silicon (100) surface, initially bare with p(2×2) buckled dimers, with 13.5 × 10¹⁴ Br atoms/cm² adsorbed, removal of one surface atom as SiBr3(g), 1.18 nm² supercell; HSE06//r2SCAN+rVV10 (remark: not checked against measurements; a rebuilt layer, which a real surface needn't reach; an upper bound); lowest removal energy found among the sites, with any ligands supplied by the surface 1.67 eV